We ran dielectric-dependent range-separated hybrid r²SCAN on the same-plane divacancy V_2Se in freestanding 1L-SnSe (puckered phase) (remark: an unsure charge correction; a charge is only barely stable; such values missed their lab check) and found that its transition level ε(+/2+) measured from the VBM is 0.66 eV, its transition level ε(+/2+) measured down from the CBM is 1.53 eV and its vacuum-referenced (+2/+1) charge transition level is -4.42 eV. When a C atom (bonded to 2 H, O and C; one of 4 alike) of intact adsorbed Si(OEt)4 on clean Cu(111) surface (surface concentration Γ = 0.67 nm⁻²) is calculated with PBEsol ΔSCF on r²SCAN+rVV10 geometries (remark: not checked against measurements), the core-level C 1s binding-energy shift (relative to C bonded to 2 H, O and C in gaseous Si(OEt)4, after adding the adsorbate-free surface's work function) is -0.51 eV.